Simulation summary

At the r2SCAN with HSE06's shift level, amorphous Si70Al23Ba7 oxynitride with 65% N (remark: a learned potential made the glass) shows a calculated Tauc gap of 4.60 eV and a refractive index at 633 nm of 1.886. According to r2SCAN meta-GGA, amorphous H40Si60 (density 1.854 g/cm³) (remark: a learned potential made the glass) has a static dielectric constant of 9.86. At the r2SCAN with HSE06's shift level, amorphous (HfO2)0.75(Y2O3)0.25 (remark: a learned potential made the glass) shows a calculated Tauc gap of 5.50 eV and a refractive index at 633 nm of 2.041. At the r2SCAN+rVV10 level, amorphous (B2O3)0.493(ZnO)0.284(BaO)0.224 (remark: a learned potential made the glass) shows a density of 3.560 g/cm³, a Young's modulus of 48.2 GPa, a mean coordination of the cations of 4.22, a mean bond length of 1.958 Å and a formation energy of -2.53 eV/atom. At the r2SCAN meta-GGA level, amorphous Si$_{36.8}$O$_{42.3}$N$_{20.9}$ (remark: a learned potential made the glass) shows a static dielectric constant of 5.07. According to r2SCAN+rVV10, amorphous Al76La16Ti8 oxide (remark: a learned potential made the glass) has a density of 3.913 g/cm³, a Young's modulus of 124 GPa, a mean coordination of the cations of 5.10, a mean bond length of 1.985 Å and a formation energy of -3.34 eV/atom. According to r2SCAN+rVV10, amorphous (B2O3)0.489(SiO2)0.473(Al2O3)0.038 (remark: a learned potential made the glass) has a density of 1.953 g/cm³, a Young's modulus of 28.3 GPa, a mean coordination of the cations of 3.38, a mean bond length of 1.481 Å and a formation energy of -2.69 eV/atom. According to r2SCAN meta-GGA, amorphous Hf0.56La0.27Si0.17O1.052N0.542 (remark: a learned potential made the glass) has a static dielectric constant of 21.2.